We ran PBE+D3(BJ) on PbO (P4/nmm, No. 129) (in the SnO lattice) and found that its mean distance to the nearest neighbour is 2.285 Å and its mean distance from the Pb site to its 4 nearest neighbours is 2.285 Å.
We ran SevenNet-l3i5 (machine-learned potential) on InAlMn6 (Pm-3, No. 200) and found that its bulk modulus is 128 GPa.
When Ti3HfO8 (C2/m, No. 12) is calculated with optB86b-vdW (remark: doubtful), the mean electron effective mass is 0.98 electron masses.
We ran MACE-MPA-0 (machine-learned potential) on Ta2YLuO8 (P2, No. 3) (remark: without LO-TO splitting) and found that its highest zone-center phonon frequency is 783 cm⁻¹.